Simulation summary

When an atomically thin sheet of Pb3SnS2Se2 is calculated with HSE06 (remark: doubtful: the step to a band edge, which was taken from another method's bands, may not hold here), the calculated electronic band gap is 1.90 eV.

When the point defect Cu_Ni (site 2 of 2) in TiHfNi2O6 (space group R3, no. 146) (1 in 8) is calculated with PBE, the total spin moment per cell is 15 μB and the maximum local spin moment is 1.576 μB.

We ran PBE on Al2In2AsP2Sb (space group Pm, no. 6) (remark: doubtful: it includes the strain energy of another functional's geometry) and found that its mixing enthalpy with respect to Amm2 In2Al2P3Sb and Amm2 In2Al2As3Sb is 5.062 meV/atom.

When In2AlY3N6 (space group P3m1, no. 156) is calculated with PBE (remark: doubtful: it includes the strain energy of another functional's geometry), the mixing enthalpy with respect to P3m1 YAlN2 and P3m1 YInN2 is 17.56 meV/atom.

When SnPb4Se5(100) surface (space group I4/mmm, no. 139) (8.6 Å film) is calculated with PBEsol, the electron affinity (EA) is 3.75 eV.

When the point defect Ag_Cd in hexagonal close-packed cadmium metal (under +2% of biaxial strain in the (0001) plane, 2.78% Ag) is calculated with PBE, the D(E) averaged from about 0.4 eV below to about 0.4 eV above EF is 0.343 states/eV per atom.

When the point defect B_Ge in phenacite-type germanium(IV) nitride (1 in 12) is calculated with PBE, the cell length a is 8.033 Å, the length of lattice vector c is 3.064 Å, the ⟨d⟩ from the doped site to its 4 NNs is 1.623 Å and the relative variation of the volume per atom is -3.760 %.

When the neutral point defect V_O in rutile stannic oxide (24-atom cell, Sn-rich) is calculated with r2SCAN, the energy of formation is 1.80 eV.

When AlGa2AsSb2 (space group Imm2, no. 44) is calculated with PET-MAD-S 1.6+D3(BJ) (machine-learned potential), the θD from the mean sound velocity is 285.8 K.

We ran PBE on the (11-20) surface of NiCuIn (space group P3m1) (10.6 Å film) and found that its average nearest-neighbor distance is 2.576 Å, its distance between the top and bottom atomic planes of the slab is 8.687 Å and its minimum nearest-neighbour distance is 2.517 Å.

We ran r2SCAN+D3(BJ) on HfTiSe4 (space group P-3m1) and found that its cell length a is 3.653 Å and its length of lattice vector c is 12.20 Å.

When the point defect Zn_Al in AlSc2N3 (space group P21/m, no. 11) (1 in 4) is calculated with PBEsol (remark: doubtful), the total spin moment per cell is 0.140 μB and the maximum local spin moment is 0.012 μB.